DD-PBE0 on HSE06 geometries run on β-trisilicon tetranitride, Sb_N defect, charge -1, spin 1/2, on the N site with 3 Si at a mean 1.74 Å, about Cs symmetry, nucleus: Sb with 3 Si at 2.36 to 2.39 Å, part of the defect, 2.36 Å from the atom with the most spin (remark: this charge is never the stable one; the isotropic part lacks core polarization) finished: isotropic ¹²¹Sb hyperfine coupling constant = -31.0 MHz, ¹²¹Sb dipolar hyperfine coupling T (A∥ = a_iso + 2T) = -3.09 MHz
r2SCAN on HSE06 geometries run on diamond cubic elemental silicon (space group Fd-3m), nearest-neighbor C_Si–Sb_Si pair, charge 0, spin 1/2, about C3v symmetry, nucleus: Sb with 3 Si at 2.57 to 2.58 Å and 1 C at 2.58 Å, part of the defect, 2.58 Å from the atom with the most spin (remark: the isotropic part lacks core polarization; in a test radical the isotropic part was over 25% off the all-electron value) finished: isotropic ¹²¹Sb hyperfine coupling constant = 2813 MHz, ¹²¹Sb dipolar hyperfine coupling T (A∥ = a_iso + 2T) = 36.5 MHz
r2SCAN on HSE06 geometries run on monoclinic ZrO2 (space group P21/c), Sb on Zr's site, charge 0, spin 1/2, about C1 symmetry, nucleus: Sb with 6 O at 2.01 to 2.30 Å, part of the defect and with the most spin (remark: this charge is never the stable one; the isotropic part lacks core polarization; in a test radical the isotropic part was over 25% off the all-electron value) finished: isotropic ¹²¹Sb hyperfine coupling constant = 16011 MHz, ¹²¹Sb dipolar hyperfine coupling T (A∥ = a_iso + 2T) = 74.2 MHz
PBEsol on HSE06 geometries run on wurtzite zinc(II) oxide, Sb_Zn defect, charge +2, spin 1/2, about C3v symmetry, nucleus: Sb with 4 O at 1.99 Å, part of the defect and with the most spin (remark: this charge is never the stable one; the isotropic part lacks core polarization; in a test radical the isotropic part was over 25% off the all-electron value) finished: isotropic ¹²¹Sb hyperfine coupling constant = 8197 MHz, ¹²¹Sb dipolar hyperfine coupling T (A∥ = a_iso + 2T) = 2.84 MHz